crystal & space group & case & theory & remark & result \\
\hline
monoclinic GaInO$_{4}$Zn & P2/m, #10 & Al–Li complex (Al$_{Ga}$–Li$_{Zn}$), with its cations ordered, net spin 1 μB at charge 0 and 0 μB at charge -1 & HISS & the pair isn't bound at some charges; from an extrapolated curve; such values missed their lab check & relaxation energy (charge 0, from the geometry of charge -1) 1.26 eV; Huang Rhys factor (charge 0, from the geometry of charge -1) 33 \\
tetragonal SrTiO3 & I4/mcm & Co on Ti's site, net spin 3 μB at charge 0 and 4 μB at charge -1, in a metastable form at charge 0 & HSE06 hybrid DFT & depends on the cell's size; may include a distortion of the host itself; from an extrapolated curve; such values missed their lab check & relaxation energy (charge 0, from the geometry of charge -1) 1.16 eV; Huang Rhys factor (charge 0, from the geometry of charge -1) 25 \\
wurtzite GaN & P63mc & P on N's site next to interstitial Ga, net spin 1 μB at charge +2 and 0 μB at charge +1 & r2SCAN meta-GGA & one charge is never the lowest (negative U); such values missed their lab check & relaxation energy (charge +2, from the geometry of charge +1) 0.80 eV; Huang Rhys factor (charge +2, from the geometry of charge +1) 44; effective phonon energy (charge +2, along the +2/+1 configuration coordinate) 16 meV; relaxation energy (charge +1, from the geometry of charge +2) 0.77 eV; Huang Rhys factor (charge +1, from the geometry of charge +2) 33; effective phonon energy (charge +1, along the +2/+1 configuration coordinate) 20 meV \\
ordered Hf$_{0.5}$Zr$_{0.5}$O$_{2}$ & Pc, #7 & Y–H complex (Y$_{Zr}$–H$_{i}$), net spin 1 μB at charge -1 and 0 μB at charge -2, in a metastable form at charge -1 & r2SCAN meta-GGA & one charge is never the lowest (negative U); such values missed their lab check & relaxation energy (charge -1, from the geometry of charge -2) 1.55 eV; Huang Rhys factor (charge -1, from the geometry of charge -2) 61; effective phonon energy (charge -1, along the -1/-2 configuration coordinate) 22 meV; relaxation energy (charge -2, from the geometry of charge -1) 2.33 eV; Huang Rhys factor (charge -2, from the geometry of charge -1) 69; effective phonon energy (charge -2, along the -1/-2 configuration coordinate) 31 meV \\
diamond cubic Si & Fd-3m & C on Si's site next to Sb on Si's site, net spin 0 μB at charge +1 and 1 μB at charge 0 & HISS & the pair isn't bound at some charges; such values missed their lab check & relaxation energy (charge +1, from the geometry of charge 0) 0.72 eV; Huang Rhys factor (charge +1, from the geometry of charge 0) 18; effective phonon energy (charge +1, along the +1/0 configuration coordinate) 41 meV; effective phonon energy (charge 0, along the +1/0 configuration coordinate) 22 meV; emission width at 0 K (hole capture at charge 0) 0.32 eV \\
α-quartz SiO2 & P3221 & C on O's site next to interstitial Li, net spin 1 μB at charge 0 and 0 μB at charge -1 & HISS & such values missed their lab check & relaxation energy (charge 0, from the geometry of charge -1) 1.26 eV; Huang Rhys factor (charge 0, from the geometry of charge -1) 25; effective phonon energy (charge 0, along the 0/-1 configuration coordinate) 42 meV; relaxation energy (charge -1, from the geometry of charge 0) 1.28 eV; Huang Rhys factor (charge -1, from the geometry of charge 0) 23; effective phonon energy (charge -1, along the 0/-1 configuration coordinate) 46 meV \\
rutile SnO2 & P42/mnm & Os on Sn's site, net spin 1 μB at charge +3 and 0 μB at charge +2 & HISS & such values missed their lab check & relaxation energy (charge +3, from the geometry of charge +2) 0.82 eV; Huang Rhys factor (charge +3, from the geometry of charge +2) 21; effective phonon energy (charge +3, along the +3/+2 configuration coordinate) 31 meV; relaxation energy (charge +2, from the geometry of charge +3) 0.87 eV; Huang Rhys factor (charge +2, from the geometry of charge +3) 22; effective phonon energy (charge +2, along the +3/+2 configuration coordinate) 32 meV \\
beta-Ga2O3 & C2/m & B on Ga's site, on the 4i site with 4 O neighbours at a mean 1.85 Å & DD-RSH-CAM & - & relaxation energy (electron capture at charge +1) 1.47 eV; mean phonon energy (electron capture at charge +1) 61 meV; lower bound on the Huang Rhys factor (electron capture at charge +1) 24.1; classical barrier to nonradiative capture (electron capture at charge +1) 0.73 eV; emission peak if radiative (electron capture at charge +1) 2.07 eV \\